Computed values

According to HSE06 with spin–orbit coupling, the interface of Ge with SiGe (53.125% Ge), coherently strained to (001)-oriented Si₀.₅Ge₀.₅ has an electron barrier from Ge into Si₀.₄₆₈₇₅Ge₀.₅₃₁₂₅ of -0.204 eV, a hole barrier from Ge into Si₀.₄₆₈₇₅Ge₀.₅₃₁₂₅ of 0.488 eV, a calculated band gap of Ge of 0.681 eV and a calculated band gap of Si₀.₄₆₈₇₅Ge₀.₅₃₁₂₅ of 0.965 eV.

At the HSE06 with spin–orbit coupling level, the interface of ZnSe with AlAsP (50% P), coherently strained to (110)-oriented GaAs₀.₆P₀.₄ (remark: this method failed a lab check: barrier for electrons) shows an electron barrier from ZnSe into AlAs₀.₅P₀.₅ of -0.0722 eV.